Computed values

1. ZrSiO4 (Pmmm): PBEsol directionally averaged hole effective mass (harmonic mean) 2.333 m_e